DFT results

a freestanding HfO2 membrane with (001) faces and 6 cation layers, derived from the polar oIII polymorph (Pca2_1) (polar c axis, +1.5% in-plane biaxial strain, 1 OH⁻ on the P+ face and 1 H⁺ on the P− face per 27 Å²) was studied in one-shot HSE06 on r²SCAN+rVV10 orbitals and geometries (remark: not checked against measurements; sensitive to the arrangement of H; the k-mesh can miss a band edge), where its ionization potential of the positively poled surface equals 7.45 eV, its ionisation energy at the polarisation's negative face equals 7.16 eV, its electron affinity (positive polarization face) equals 2.29 eV, its χ (P⁻ surface) equals 2.00 eV and its computed energy band gap (counting any surface states) equals 5.15 eV.
a substrate-free TiO2 film (tetragonal rutile, P42/mnm) with (110) orientation and 4 layers of cations (relaxed in-plane lattice parameters, as-cut surface areas, clean surfaces) was studied in r²SCAN+rVV10 (remark: the same calculation in HSE06 missed its lab check; the k-mesh can miss a band edge), where its IE from the bulk valence band edge (two-face mean) equals 7.46 eV.
a free-standing (001) film of 6 cation layers cut from tetragonal (P42/nmc) ZrO2 (indexed on a 3.6 × 3.6 × 5.2 Å cell, at -1.5% biaxial strain, bare) was studied in r²SCAN+rVV10 (remark: the same calculation in HSE06 missed its lab check; the k-mesh can miss a band edge), where its IE from the bulk valence band edge (two-face mean) equals 8.15 eV.
Within HSE06 on r²SCAN+rVV10 geometries, a freestanding (0001)-oriented film of wurtzite ZnO (P63mc, 3 cation layers thick) ((2×2) surface cell of 36 Å², F⁻ added to the positive face and H⁺ to the negative face, 2 of each) (remark: this method missed its lab check; sensitive to the arrangement of H; the k-mesh can miss a band edge) is found to have an ionisation energy I from bulk E_v at the surface with positive bound charge of 7.58 eV and an IP (bulk VBM, P⁻ surface) of 5.86 eV.
Within one-shot HSE06 on r²SCAN+rVV10 orbitals and geometries, a free-standing (011) film of 10 cation layers cut from monoclinic (P21/c) Hf0.5Zr0.5O2 (Hf and Zr in alternate planes, bare) (remark: not checked against measurements; the k-mesh can miss a band edge) is found to have an ionisation potential averaged over the two faces of 7.04 eV, an electron affinity averaged over both surfaces of 1.65 eV and a computed energy band gap (counting any surface states) of 5.39 eV.
a substrate-free GeO2 film (tetragonal rutile, P42/mnm) with (110) orientation and 4 layers of cations (relaxed in-plane lattice parameters, as-cut surface areas, clean surfaces) was studied in one-shot HSE06 on r²SCAN+rVV10 orbitals and geometries (remark: this method missed its lab check; the k-mesh can miss a band edge), where its IE from the bulk valence band edge (two-face mean) equals 9.48 eV.
Within one-shot HSE06 on r²SCAN+rVV10 orbitals and geometries, an unsupported 7-cation-layer slab model of the (01-12) surface of α-Al2O3 (corundum, R-3c) (indices defined for lattice constants 4.8, 4.8, 13.0 Å, nothing adsorbed) (remark: this method missed its lab check; the k-mesh can miss a band edge) is found to have an IP (bulk VBM, higher-vacuum-level side) of 10.00 eV and an ionization energy from the bulk VBM at the surface with the lower vacuum level of 8.12 eV.
a (100)-oriented freestanding β-Ga2O3 (C2/m) film 6 cation layers thick (clean surfaces, biaxial strain ε = -2%, indices of the 12.2 × 3.0 × 5.8 Å bulk cell) was studied in r²SCAN+rVV10 (remark: the same calculation in HSE06 missed its lab check; the k-mesh can miss a band edge), where its IE from the bulk valence band edge (two-face mean) equals 7.38 eV.
Within HSE06 on r²SCAN+rVV10 geometries, a free-standing (110) film of 7 cation layers cut from rock salt (Fm-3m) MgO (bare) (remark: not checked against measurements; the k-mesh can miss a band edge) is found to have an ionisation potential averaged over the two faces of 5.49 eV, an electron affinity averaged over both surfaces of 1.99 eV and a computed energy band gap (counting any surface states) of 3.49 eV.